Simulation summary

PBEsol run on TiWCP (P-6m2) finished: E_form = -0.73 eV/atom
PET-MAD-S 1.6 (machine-learned potential) run on ZnGa2S4 (P1, triclinic) finished: E_form = -0.91 eV/atom
PBE run on Ti3Cr2N5 (C2/m, monoclinic) (remark: doubtful: it includes the strain energy of another functional's geometry) finished: E_form = -1.30 eV/atom
r²SCAN run on In2GaSb3 (I-4m2, tetragonal) (remark: doubtful: it includes the strain energy of another functional's geometry) finished: E_form = -0.22 eV/atom